First-principles data

## MoAg (#51)
PET-OMAD-S (machine-learned potential) results
lowest Γ-point phonon frequency excluding acoustic modes (imaginary reported as negative): -57.15 cm^-1